According to r²SCAN, NaLaGa4S8 in Fddd has a nearest-neighbour Ga–S distance of 2.25 Å, a nearest-neighbour La–S distance of 3.03 Å and a nearest-neighbour Na–S distance of 3.06 Å.